Simulation summary

At the DFT-r2SCAN level, Sn on Zn's site with added H near the interface of amorphous Al2O3 on amorphous InGaZn4O7 (6.8 Å into the amorphous InGaZn4O7 from interface 1) (remark: one site in one model; not checked against measurements) shows an E_b(H) referenced to H interstitial 6.9 Å inside a-InGaZn4O7, bound > 0, E_F = E_V of a-InGaZn4O7 of -0.68 eV, a H dissociation energy to interstitial H 6.9 Å into a-InGaZn4O7, E_F at mid-gap of a-InGaZn4O7 of -0.68 eV and a binding energy (positive if bound) relative to interstitial H 6.9 Å into the amorphous InGaZn4O7, Fermi level at the CBM of amorphous InGaZn4O7 of -0.68 eV.